rVV10 run on C₁₃H₁₀N₄S₅ (space group C2, no. 5) finished: lowest zone-center optical phonon frequency (negative if imaginary) = -31.07 cm-1
rev-vdW-DF2 run on LaHBrI (space group P3̄m1, no. 164) finished: lowest zone-center optical phonon frequency (negative if imaginary) = 21.40 cm-1
PBEsol+D3(BJ) run on GaCuSiTe₄ (space group I4̄, no. 82) finished: lowest zone-center optical phonon frequency (negative if imaginary) = 60.06 cm-1
PET-OMat-S (machine-learned potential) run on Cu₃FeHf₄ (space group Pmmm, no. 47) finished: lowest zone-center optical phonon frequency (negative if imaginary) = -34.30 cm-1
PET-MAD-S 1.6 (machine-learned potential) run on GeSn4S2Te3 (space group I4/mmm) finished: lowest zone-center optical phonon frequency (negative if imaginary) = -115.3 cm-1
SevenNet-l3i5 (machine-learned potential) run on Mn₂FeS₄ (space group C2/m, no. 12) finished: lowest zone-center optical phonon frequency (negative if imaginary) = 117.3 cm-1
PBEsol run on Zn₅FeZr₆ (space group Immm, no. 71) finished: lowest zone-center optical phonon frequency (negative if imaginary) = 47.34 cm-1
HSE06+D3(BJ) run on C10H4N2S2 (space group P-1), at 2 GPa finished: lowest zone-center optical phonon frequency (negative if imaginary) = 69.56 cm-1
PBEsol run on Cs₂N₃Cl (space group P4/mbm, no. 127) finished: lowest zone-center optical phonon frequency (negative if imaginary) = 37.32 cm-1, orientationally averaged electronic relative permittivity εr,∞ = 2.850, direction-averaged n(0) = 1.688, double refraction (ne − no) = -0.102
PET-MAD-S 1.6+D3(BJ) (machine-learned potential) run on GeSbSe (space group C2/m, no. 12) finished: lowest zone-center optical phonon frequency (negative if imaginary) = 39.95 cm-1
SevenNet-0 (machine-learned potential) run on Ni₈Pt₂Mn (space group C2/m, no. 12) finished: lowest zone-center optical phonon frequency (negative if imaginary) = 89.74 cm-1
PBEsol run on CaSbO3 (space group C2/m) finished: lowest zone-center optical phonon frequency (negative if imaginary) = 16.15 cm-1, orientationally averaged electronic relative permittivity εr,∞ = 5.992, direction-averaged n(0) = 2.448